According to MS2, GaAl3Sb4 in P-43m (remark: doubtful: it includes the strain energy of another functional's geometry) has an energy relative to the composition-weighted average of GaSb and AlSb in their F-43m forms of 1.899 meV atom⁻¹. At the HSE06 level, GaAlSb2 in P-4m2 (remark: doubtful: it includes the strain energy of another functional's geometry) shows an energy relative to the composition-weighted average of GaSb and AlSb in their F-43m forms of 1.479 meV atom⁻¹. At the SCAN level, AlGa3Sb4 in P-43m (remark: doubtful: it includes the strain energy of another functional's geometry) shows an energy relative to the composition-weighted average of GaSb and AlSb in their F-43m forms of 3.205 meV atom⁻¹.